Calculated properties

With r2SCAN+rVV10//rev-vdW-DF2, we obtain for the reaction Ru(EtCp)2* + H* → Ru(EtCp)* + EtCpH* on Ru(10-15) (EtCpH: 1-ethylcyclopentadiene) (remark: the same calculation in rev-vdW-DF2 missed its lab check; the saddle is only one stage's, and another may be higher; DFT didn't follow the whole path) an activation energy relative to the separately adsorbed reactants of 1.33 eV.

With rev-vdW-DF2, we obtain for CH2CH* + O* → C2H2* + OH* on Mo(110) (remark: this method missed its lab check; a lower path, on which other bonds change too, may exist) an activation energy relative to the separately adsorbed reactants of 1.31 eV.

With r2SCAN+rVV10//rev-vdW-DF2, we obtain for the reaction Rh(CH2CHCH2)* + O* → Rh* + CH2CHCH2O* on Rh(111) (remark: the same calculation in rev-vdW-DF2 missed its lab check; the saddle is only one stage's, and another may be higher; DFT didn't follow the whole path; the slab's lower magnetic state isn't used) an activation energy relative to the separately adsorbed reactants of 1.80 eV.

Calculations on C2H5* + O* → CH3CH* + OH* on Ir(111) with optB88-vdW//rev-vdW-DF2 (remark: the same calculation in rev-vdW-DF2 missed its lab check) yield an activation energy relative to the separately adsorbed reactants of 1.24 eV.